DFT-PBE predicts that the (110) surface of InTe (Fm-3m) (20.0 Å film) has a density of electronic states g(E) within roughly 0.2 eV on either side of the Fermi level of 0.522 states/eV per atom.
r2SCAN+SOC gives a slab model of the (110) surface of PdAu intermetallic (slab thickness ca. 10 Å, Miller indices {100} in the underlying cubic lattice, Pt substitution at the outermost Au positions) a density of electronic states g(E) within roughly 0.2 eV on either side of the Fermi level of 1.263 states/eV per atom.
DFT (r2SCAN) gives the (110) surface of LaTh3Zn2 intermetallic (Fmm2) (film 4.8 angstroms in thickness) (remark: doubtful) a density of electronic states g(E) within roughly 0.2 eV on either side of the Fermi level of 1.354 states/eV per atom.
DFT-PBE predicts that the (110) surface of HfZrN2 (P4/mmm) (6.8 Å film) has a density of electronic states g(E) within roughly 0.2 eV on either side of the Fermi level of 0.370 states/eV per atom.
DFT-PBE gives the lead cadmium telluride PbCdTe2 (R-3m) (remark: doubtful) a density of electronic states g(E) within roughly 0.2 eV on either side of the Fermi level of 0.117 states/eV per atom.
DFT (LDA) predicts that HfTiGe2Si2(110) surface (F222) (film 6.5 angstroms in thickness) has a density of electronic states g(E) within roughly 0.2 eV on either side of the Fermi level of 0.476 states/eV per atom.
RPBE gives TiRhCoAl intermetallic (P4mm) a density of electronic states g(E) within roughly 0.2 eV on either side of the Fermi level of 0.635 states/eV per atom and an average electron speed at the Fermi level of 2.650 10⁵ m/s.
DFT-PBE predicts that CrB-type YSi(100) surface (film 6.4 angstroms in thickness) has a density of electronic states g(E) within roughly 0.2 eV on either side of the Fermi level of 0.986 states/eV per atom.
DFT-PBE predicts that the (010) surface of NiCu4Al5 intermetallic (Cm) (film 4.1 angstroms in thickness) (remark: doubtful) has a density of electronic states g(E) within roughly 0.2 eV on either side of the Fermi level of 0.436 states/eV per atom.
DFT-PBEsol gives the (110) surface of RuFe (Pm-3m) (10.5 Å film) a density of electronic states g(E) within roughly 0.2 eV on either side of the Fermi level of 1.463 states/eV per atom, a spin polarisation of the electronic states near the Fermi level of -1.80 % and a maximum atom-resolved spin moment of 2.856 μB.
DFT (LDA) gives a two-dimensional structure of WMoS2Te2 (Pm) (1L nanosheet) a density of electronic states g(E) within roughly 0.2 eV on either side of the Fermi level of 0.342 states/eV per atom.
DFT-PBE predicts that the (11-20) surface of WMo6 intermetallic (R-3) (film 17.6 angstroms in thickness) has a density of electronic states g(E) within roughly 0.2 eV on either side of the Fermi level of 0.673 states/eV per atom.
DFT (r2SCAN) gives the (001) surface of Al2Cu intermetallic (P2/m) (film 13.2 angstroms in thickness) a density of electronic states g(E) within roughly 0.2 eV on either side of the Fermi level of 0.333 states/eV per atom.
vdW-DF-cx predicts that TaNbAsP(010) surface (Imm2) (film 6.8 angstroms in thickness) has a density of electronic states g(E) within roughly 0.2 eV on either side of the Fermi level of 0.597 states/eV per atom.
PBE+D4 gives the (100) surface of strontium silicide SrSi (Cmcm) (film 9.4 angstroms in thickness) a density of electronic states g(E) within roughly 0.2 eV on either side of the Fermi level of 0.667 states/eV per atom.
DFT (LDA) predicts that a two-dimensional structure of palladium niobium sulfide PdNb2S6 (C2/m) (2 monolayers) has a density of electronic states g(E) within roughly 0.2 eV on either side of the Fermi level of 0.155 states/eV per atom.
DFT-PBE predicts that VWCN (R3m) has a density of electronic states g(E) within roughly 0.2 eV on either side of the Fermi level of 0.459 states/eV per atom and an average electron speed at the Fermi level of 4.387 10⁵ m/s.
DFT-PBEsol predicts that Ni3Zn2Sn2 intermetallic (C2/m) has a density of electronic states g(E) within roughly 0.2 eV on either side of the Fermi level of 0.469 states/eV per atom.
revPBE predicts that a slab model of the (001) surface of cadmium oxide CdO (ca. 12 Å thick) (remark: doubtful) has a density of electronic states g(E) within roughly 0.2 eV on either side of the Fermi level of 0.049 states/eV per atom.
vdW-DF-cx predicts that the (010) surface of TiPdSi2 (P21/m) (5.3 Å film) has a density of electronic states g(E) within roughly 0.2 eV on either side of the Fermi level of 0.623 states/eV per atom.
DFT (LDA) gives simple cubic Ge(001) surface (Pm-3m) (film 13.5 angstroms in thickness) a density of electronic states g(E) within roughly 0.2 eV on either side of the Fermi level of 0.574 states/eV per atom.
DFT (r2SCAN) predicts that the (100) surface of strontium copper antimonide SrCu2Sb2 (P4/nmm) (film 6.8 angstroms in thickness) (remark: doubtful) has a density of electronic states g(E) within roughly 0.2 eV on either side of the Fermi level of 0.401 states/eV per atom.
DFT (r2SCAN) predicts that a slab model of the (001) surface of manganese selenide MnSe2 (thickness ≈ 9 Å, Te substituted for the outermost Se) has a density of electronic states g(E) within roughly 0.2 eV on either side of the Fermi level of 0.346 states/eV per atom, a spin polarisation of the electronic states near the Fermi level of 33.89 % and a maximum atom-resolved spin moment of 3.763 μB.
DFT (LDA) gives a sheet of 1T-CrTe2 (P-3m1) (2 layers) a density of electronic states g(E) within roughly 0.2 eV on either side of the Fermi level of 0.646 states/eV per atom, a spin polarisation of the electronic states near the Fermi level of 48.62 % and a maximum atom-resolved spin moment of 3.236 μB.
r2SCAN+rVV10 predicts that the (001) surface of B20 NiSi (P213) (11.2 Å film) has a density of electronic states g(E) within roughly 0.2 eV on either side of the Fermi level of 0.313 states/eV per atom.
DFT-PBE gives CdGePAs (R3m) a density of electronic states g(E) within roughly 0.2 eV on either side of the Fermi level of 0.350 states/eV per atom.
optB86b-vdW gives the (11-20) surface of AlZr intermetallic (P-6m2) (film 6.1 angstroms in thickness) a density of electronic states g(E) within roughly 0.2 eV on either side of the Fermi level of 0.709 states/eV per atom.
PBE+D3(BJ) gives a two-dimensional structure of niobium tin sulfide NbSnS4 (C2/m) (1L nanosheet) a density of electronic states g(E) within roughly 0.2 eV on either side of the Fermi level of 0.446 states/eV per atom.
DFT-PBEsol predicts that the (11-20) surface of aluminum boride AlB2 (P6/mmm) (film 12.0 angstroms in thickness) has a density of electronic states g(E) within roughly 0.2 eV on either side of the Fermi level of 0.163 states/eV per atom.
rev-vdW-DF2 gives a two-dimensional structure of CrMnP2S6 (C2) (2 monolayers) a density of electronic states g(E) within roughly 0.2 eV on either side of the Fermi level of 0.223 states/eV per atom, a spin polarisation of the electronic states near the Fermi level of -93.17 % and a maximum atom-resolved spin moment of 3.938 μB.
DFT (LDA) gives a slab model of the (111) surface of iridium silicide IrSi2 (ca. 10 Å thick) a density of electronic states g(E) within roughly 0.2 eV on either side of the Fermi level of 0.631 states/eV per atom.
DFT-PBEsol predicts that CrB-type NbB(001) surface (film 6.3 angstroms in thickness) has a density of electronic states g(E) within roughly 0.2 eV on either side of the Fermi level of 0.344 states/eV per atom.